Calculations on BiGa2OF7 (space group Imm2) with HSE06 yield a computed band gap of 6.00 eV.
With r2SCAN+rVV10, we obtain for Cs$_{8}$AuTl$_{5}$In$_{6}$ (space group R$\bar{3}$c) a formation energy of -0.26 eV atom⁻¹.
With r2SCAN+U+rVV10, we obtain for NiMoCl$_{6}$ (space group R$\bar{3}$) a volume of 21.1 Å^3/atom.
Calculations on RuInAs$_{2}$ (space group P2$_{1}$/c) (no spin) with r2SCAN+rVV10 yield a computed band gap of 0.00 eV.
Calculations on GeB$_{2}$Se$_{5}$ (space group Cmcm) with r2SCAN+rVV10 yield a density of 4.00 g/cc, a decomposition energy (negative if stable) of 94 meV atom⁻¹ and a cohesion energy of 3.91 eV atom⁻¹.
Calculations on zirconium titanate (space group P2/c) with r²SCAN yield a volume of 10.6 Å^3/atom.
Calculations on FeIn2Ga2O6N (space group P63mc) with r2SCAN+U yield a stabilisation energy of spiral magnetic order with respect to the lowest-energy collinear order of 23.0 meV per magnetic atom, a spin-spiral rotation angle per unit length of 723 ° per nm, a modulation period of the spiral spin structure of 5 angstrom and a departure from collinearity between the closest mutually rotated neighbouring moments in the spiral of 60 °.
With r²SCAN, we obtain for Mg4SnB2 (space group Cm) a decomposition energy (negative if stable) of 54 meV atom⁻¹ and a total density of states (TDOS) at E$_{F}$ of 0.30 per eV per atom.
With r2SCAN+rVV10, we obtain for CuTiO$_{2}$(SeO$_{3}$) (space group P2$_{1}$/c) a density of 4.58 g/cc and a cohesion energy of 5.00 eV atom⁻¹.
With HSE06, we obtain for CaPtH6 (space group P6_3mc, #186) a computed band gap of 5.02 eV.
Calculations on Bi$_{2}$RuO$_{5}$ (space group P1) with r2SCAN+rVV10 yield a total magnetic moment per atom of 0.00 μB per atom.
Calculations on Ni3BeSi4 (space group R-3m) with r²SCAN yield a shear modulus G of 88 GPa and a modulus of elasticity of 227 GPa.
Calculations on VCrCo$_{2}$Si$_{2}$ (space group Pmc2$_{1}$) with r²SCAN yield a bulk elastic modulus of 176 GPa.
With r2SCAN+U, we obtain for Fe$_{3}$GaO$_{6}$ (space group R32) a volume of 10.0 Å^3/atom.
With r2SCAN+U, we obtain for copper metagermanate (space group Pnma) a maximal altermagnetic spin-splitting energy of 0.14 eV, a mean altermagnetic band splitting of 0.022 eV and a stabilization energy of the best altermagnetic state over the best non-altermagnetic state of 1.4 meV per magnetic atom.
With r2SCAN+U, we obtain for Fe$_{3}$GaO$_{4}$F$_{4}$ (space group P1) a largest atom-resolved magnetic moment of 3.89 μB, a saturation magnetization of 0.00 T and a ferromagnetic stabilization energy relative to the lowest competing magnetic order of -159 meV per magnetic atom.
Calculations on iron orthotantalate (space group P2/c) with r2SCAN+U+rVV10 yield a shear modulus G of 50.2 GPa and a modulus of elasticity of 138 GPa.
With r2SCAN+U, by a search for non-collinear orders, we obtain for Ni2TiO4 (space group Fd-3m) a M$_{tot}$ (noncollinear) of 4.00 μB per formula unit.
Calculations on Co$_{2}$Pd$_{2}$GaAs (space group Amm2) with r²SCAN yield a volume of 13.8 Å^3/atom.
Calculations on Sr$_{3}$WP$_{4}$ (space group P2$_{1}$/c) with r²SCAN yield a formation energy of -1.01 eV atom⁻¹.
Calculations on Mn2FeGa (space group Imm2) with r²SCAN yield a density of 7.51 g/cc, a decomposition energy (negative if stable) of 36 meV atom⁻¹, a cohesion energy of 3.61 eV atom⁻¹ and a total density of states (TDOS) at E$_{F}$ of 0.45 per eV per atom.
With r2SCAN+rVV10, we obtain for Ac2O2Se (space group P63/mmc) a bulk elastic modulus of 92 GPa.
With r2SCAN+U, we obtain for Ni2FeAlV2O8 (space group C2/m) a volume of 10.3 Å^3/atom.
Calculations on BiGeTe$_{3}$ (space group R3m) with r2SCAN+rVV10 yield a shear modulus G of 5 GPa and a modulus of elasticity of 14 GPa.